DFT results

Task: estimate the DFT (r2SCAN) result for Pb<sub>3</sub>MgS<sub>3</sub>Se (Pmmm).
Answer: average volume per atom 25.4 Å³ per atom

Q: What does DFT (PBEsol) give for AuCd2InSe4 (I-42m)?
A: The G<sub>H</sub> is 12.95 GPa, the VRH-averaged elastic modulus E is 36.07 GPa, the elastic constant C<sub>11</sub> is 67.31 GPa, the elastic constant C<sub>12</sub> is 50.74 GPa, the elastic constant C<sub>13</sub> is 49.94 GPa and the elastic constant C<sub>33</sub> is 66.84 GPa.

Task: estimate the hybrid DFT (HSE06) result for Ti<sub>2</sub>HfSi<sub>3</sub> (C2).
Answer: density of states within about 0.4 eV of the Fermi energy 0.306 states/eV per atom

Task: estimate the DFT (r2SCAN) result for a sheet of Au2BrI (remark: doubtful).
Answer: CBM depth below vacuum 5.20 eV

Task: estimate the DFT (r2SCAN) result for Ta2TiWCo8 (P-4m2) (at 4 GPa).
Answer: average volume per atom 12.4 Å³ per atom

Task: estimate the r2SCAN+D3(BJ) result for TiZr<sub>2</sub>HfTe<sub>8</sub> (P2/m).
Answer: incompressibility 28 GPa

Q: What does SevenNet-l3i5 (machine-learned potential) give for Ga<sub>2</sub>Sc<sub>3</sub>Na<sub>3</sub>N<sub>6</sub> (P-6) (+0.8% biaxial strain parallel to (0001))?
A: The average volume per atom is 14.0 Å³ per atom.

Q: What does hybrid DFT (HSE06) give for CdHg3Zn3Te7 (R3m) (-1.2% biaxial strain in the (0001) plane)?
A: The calculated band gap E<sub>g</sub> is 0.75 eV.

Q: What does hybrid DFT (HSE06) give for CoRh3Cu4Al8 (Imm2) (+1.5% biaxial strain in the (001) plane)?
A: The calculated band gap E<sub>g</sub> is 0.00 eV.

Task: estimate the PET-OMat-S (machine-learned potential) result for MoTiGe<sub>2</sub>Si<sub>2</sub> (F222).
Answer: softest optical mode frequency at q = 0 (negative if unstable) 116.3 cm^-1

Task: estimate the PET-OMat-S (machine-learned potential) result for Ti4CrN4 (I4/m).
Answer: ΔE<sub>f</sub> -1.47 eV per atom

Task: estimate the DFT (r2SCAN) result for VS<sub>2</sub>H (R3m) (+3% uniaxial strain parallel to [1-100]).
Answer: hole conductivity effective mass (directional harmonic mean) 1.413 mₑ